Within RPBE//r2SCAN+rVV10, the reaction O-H* + SiH3(NiPr2) → O-SiH2(NiPr2)* + H2 (first ligand exchange) on SiO2(101) (α-cristobalite, 4.9 single silanols/nm²) (in-plane supercell area of 1.63 nm²) (remark: r2SCAN+rVV10 missed its lab check on barriers) is found to have an activation energy from the adsorbed state of 1.62 eV, a TS energy relative to isolated reactants of 1.86 eV, an activation barrier for the reverse reaction, starting from the adsorbed products of 2.30 eV and an overall barrier height including desorption, max(Ej − Ei) over all states i and later states j of 1.86 eV. Within scalar-relativistic CCSD(T), a neutral Si atom interacting with a neutral Ru atom in vacuum (lowest-lying state found, measured from the free-atom dissociation limit) (remark: not checked against measurements) is found to have an energy relative to the separated atoms at R = 0.5 Å of 1158.0 eV, an energy relative to the separated atoms at R = 0.6 Å of 660.4 eV, an energy relative to the separated atoms at R = 0.7 Å of 401.5 eV, an energy relative to the separated atoms at R = 0.8 Å of 252.0 eV, an energy relative to the separated atoms at R = 0.9 Å of 158.4 eV and an energy relative to the separated atoms at R = 1 Å of 97.57 eV.